compound  symmetry  method  result
C11H18N2Sn  P-1  r²SCAN+rVV10  elastic constant C11 17.0 GPa; elastic constant C12 12.4 GPa; elastic constant C13 4.9 GPa; elastic constant C22 18.1 GPa; elastic constant C23 5.5 GPa; elastic constant C33 29.8 GPa
HgPdP2O7  C2/c  r2SCAN  elastic constant C44 62.2 GPa; elastic constant C55 42.0 GPa; elastic constant C66 14.1 GPa; elastic constant C15 17.3 GPa; elastic constant C25 23.1 GPa; elastic constant C35 37.7 GPa